Calculated properties

low-density amorphous structure of InGaZnO4 at 5.53 grams per cubic centimetre, O atom (bonded to 1 In and 2 Ga; to 2 In and 1 Ga without the defect; 3.05 Å from the defect) at interstitial H (charge -1; as a hydroxyl; nearest metals In at 2.5 Å, Ga at 2.5 Å, Ga at 2.6 Å, Zn at 2.6 Å and In at 3.1 Å) / LAK on r2SCAN geometries (remark: such values missed their lab check; a learned potential made the glass; metals trap two of the electrons, and in HSE06 such forms are almost never as stable as charge +1; includes a lasting rearrangement of the glass) / ¹⁷O quadrupole coupling constant (C_Q) 5.32 MHz